fluorinated wurtzite ZnO(10-10), with 11.9 F per nm², C atom (bonded to H, N and C; one of 2 alike) of intact adsorbed pyridine, coverage 0.75 per nm² by HSE06 ΔSCF on r2SCAN+rVV10 geometries (remark: its lab check passed, but had no case like this; the surface is metastable, as it has a lower form; a bond of the surface opens) -> core-level C 1s binding energy (from the vacuum level of the adsorbate-free surface, calibrated to one measured line) 292.67 eV
zinc blende polymorph of AlN with an anion-site P fraction of 8.33%, σ = 0, Al$_{48}$P$_{4}$N$_{44}$ supercell by r2SCAN (remark: not checked against measurements) -> lattice constant a 4.456 Å